{"formula": "tetragonal F", "sg": "I4/m", "case": "under 1 GPa pressure", "xc": "r²SCAN+D3(BJ)", "remark": "doubtful", "volume per atom [Å³/atom]": 14.0}
{"formula": "monoclinic Ba3Sr3P3ICl2", "sg": "Cm", "case": "-1.2% equibiaxial strain in (001)", "xc": "GGA-PBEsol", "volume per atom [Å³/atom]": 32.7}
{"formula": "trigonal InAl3N2As2", "sg": "P3m1", "xc": "PET-MAD-S 1.6 (machine-learned potential)", "volume per atom [Å³/atom]": 17.4}
{"formula": "rhombohedral CuGePAs", "sg": "R3m", "xc": "N12", "volume per atom [Å³/atom]": 19.7}
{"formula": "tetragonal Ag4SnBi", "sg": "P4/mmm", "xc": "HSE", "volume per atom [Å³/atom]": 21.1}
{"formula": "Li2Ga2S2TeSe", "sg": "C2", "xc": "r²SCAN", "volume per atom [Å³/atom]": 23.0}
{"formula": "trigonal Ti6N", "sg": "P-31m", "case": "+0.5% equibiaxial strain in (0001)", "xc": "MS-PBEl", "volume per atom [Å³/atom]": 15.7}
{"formula": "trigonal InSiCN", "sg": "P3m1", "xc": "HSE", "volume per atom [Å³/atom]": 12.5}